Q: What does RPA@r2SCAN give for NiAs-type beryllium telluride?
A: The energy relative to the zinc blende structure is 575.5 meV/atom.

Task: estimate the HSE06 result for ZnSe (zinc selenide) [P6<sub>3</sub>/mmc] (remark: doubtful: it includes the strain energy of another functional's geometry).
Answer: energy relative to the zinc blende structure 332.3 meV/atom

Q: What does r²SCAN give for wurtzite BP [P63mc]?
A: The energy relative to the zinc blende structure is 13.88 meV/atom.

Q: What does rev-vdW-DF2 give for BeSe [P-3m1]?
A: The energy relative to the zinc blende structure is 107.5 meV/atom.

Task: estimate the RPA@r2SCAN result for SiGe [P6<sub>3</sub>/mmc].
Answer: energy relative to the zinc blende structure 477.1 meV/atom

Q: What does RPA@r2SCAN give for B8 aluminum arsenide?
A: The energy relative to the zinc blende structure is 314.9 meV/atom.

Q: What does SCAN give for wurtzite magnesium selenide [P6<sub>3</sub>mc]?
A: The energy relative to the zinc blende structure is -6.45 meV/atom.

Task: estimate the GFN1-xTB (tight binding) result for AlP (aluminum phosphide) [P4<sub>2</sub>/mnm].
Answer: energy relative to the zinc blende structure 41.36 meV/atom

Task: estimate the WC result for BeO [Fm-3m].
Answer: energy relative to the zinc blende structure 413.5 meV/atom

Task: estimate the GFN1-xTB (tight binding) result for wurtzite GaP [P63mc].
Answer: energy relative to the zinc blende structure 7.70 meV/atom

Task: estimate the r2SCAN+rVV10 result for GaSb [Fm-3m] (remark: doubtful: it includes the strain energy of another functional's geometry).
Answer: energy relative to the zinc blende structure 255.0 meV/atom

Task: estimate the Stillinger-Weber (force field) result for ZnTe (zinc telluride) [P6<sub>4</sub>22] (remark: doubtful: it relaxed to a cell whose proportions differ from the given one's by over 8%).
Answer: energy relative to the zinc blende structure 359.9 meV/atom